Simulation summary

compound; space group; method; bulk modulus [GPa]
NaScTe2; P-3m1; r2SCAN+rVV10; 37
La2Fe3CoGe4; C222; PBEsol; 124
Al3NO5Ti; P1; r2SCAN; 243
Al3Mg3Mn2; P4/mmm; r2SCAN; 66